Calculated properties

tetragonal ScFeC2 (No. 129); DFT-LDA; DOS within ~0.2 eV of E_F 0.517 states/eV per atom; spin polarisation in the vicinity of the Fermi level -47.80 %; highest spin moment of any atom 1.140 μ_B
Sc3As2S, (010) film, about 8 Å thick, with La for the outermost Sc; BEEF-vdW; DOS within ~0.2 eV of E_F 0.474 states/eV per atom
Ti2VSn, (110)-oriented film, ~12 Å thick, indexed on the ordered crystal's axes, outermost Sn replaced by Si; DFT (PBEsol); DOS within ~0.2 eV of E_F 1.021 states/eV per atom; spin polarisation in the vicinity of the Fermi level -17.62 %; highest spin moment of any atom 1.216 μ_B
orthorhombic HfTa5Mn6(010) slab (No. 65), 12.9 Å thin film; DFT (PBEsol); DOS within ~0.2 eV of E_F 0.739 states/eV per atom; spin polarisation in the vicinity of the Fermi level -10.75 %; highest spin moment of any atom 1.523 μ_B
rhombohedral Ba2ZnAl(11-20) slab (No. 160), 8.9 Å thin film; r2SCAN meta-GGA; DOS within ~0.2 eV of E_F 1.078 states/eV per atom
Mo2CSi (P-6m2), (11-20) surface, 5.9 Å film; MS-B86bl; DOS within ~0.2 eV of E_F 0.487 states/eV per atom
orthorhombic WAlO4(100) slab (No. 65), 15.9 Å thin film; r2SCAN meta-GGA; DOS within ~0.2 eV of E_F 0.099 states/eV per atom
tetragonal Ag4Cu(101) slab (No. 129), 11.3 Å thin film; DFT (PBEsol); DOS within ~0.2 eV of E_F 0.268 states/eV per atom
tetragonal Rh5Ni(110) slab (No. 123), 5.7 Å thin film; vdW-DF2 (remark: doubtful); DOS within ~0.2 eV of E_F 1.739 states/eV per atom
TaAu, (101)-oriented film, parent-cubic {221} orientation, with a thickness of about 8 Å; HSE06 hybrid DFT; DOS within ~0.2 eV of E_F 0.414 states/eV per atom
rhombohedral La2RhSe (No. 166); HSE06 hybrid DFT; DOS within ~0.2 eV of E_F 0.548 states/eV per atom; mean magnitude of the group velocity on the Fermi surface 4.743 10⁵ m/s
PdAl2 (Fm-3m), (110) surface, 18.7 Å film; r2SCAN meta-GGA; DOS within ~0.2 eV of E_F 0.364 states/eV per atom
tetragonal IrIn5(100) slab (No. 140), 3.5 Å thin film; optB88-vdW; DOS within ~0.2 eV of E_F 0.497 states/eV per atom
Au2Zn2Al, (010)-oriented film, slab thickness of about 14 Å, surface indexed in the ordered cell; DFT (PBEsol); DOS within ~0.2 eV of E_F 0.367 states/eV per atom
orthorhombic NbPtSi(110) slab (No. 62), 6.6 Å thin film; r2SCAN meta-GGA; DOS within ~0.2 eV of E_F 0.521 states/eV per atom
CrCo5Ga4 (P4/mmm), (110) surface, 6.0 Å film; DFT (PBEsol); DOS within ~0.2 eV of E_F 0.914 states/eV per atom; spin polarisation in the vicinity of the Fermi level 20.41 %; highest spin moment of any atom 1.946 μ_B
orthorhombic HfCoSi2 (No. 63); DFT-LDA; DOS within ~0.2 eV of E_F 0.400 states/eV per atom
tetragonal Zr4Ag3 (No. 139); r2SCAN meta-GGA; DOS within ~0.2 eV of E_F 0.542 states/eV per atom
tetragonal SrCaAg(110) slab (No. 107), 10.7 Å thin film; SCAN; DOS within ~0.2 eV of E_F 0.869 states/eV per atom
LaCoSi3 (I4mm), (100) surface, 6.2 Å film; r2SCAN meta-GGA; DOS within ~0.2 eV of E_F 0.446 states/eV per atom
tetragonal Sc2Au3Ag (No. 99); DFT (PBEsol); DOS within ~0.2 eV of E_F 0.365 states/eV per atom; G_H 54.31 GPa; aggregate Young's modulus Y (VRH) 142.9 GPa; elastic constant C11 161.7 GPa; elastic constant C12 118.9 GPa; elastic constant C13 92.11 GPa
Ca3Ag2 (P4/mbm), (100) surface, 12.0 Å film; r2SCAN meta-GGA; DOS within ~0.2 eV of E_F 0.646 states/eV per atom
trigonal disilicon tritelluride (Si2Te3) (No. 162), nanosheet, 2 monolayers; r2SCAN+rVV10; DOS within ~0.2 eV of E_F 0.361 states/eV per atom
BaYZn2Ge2, (11-20)-oriented film, slab thickness of about 8 Å, surface indexed in the ordered cell; BEEF-vdW; DOS within ~0.2 eV of E_F 0.690 states/eV per atom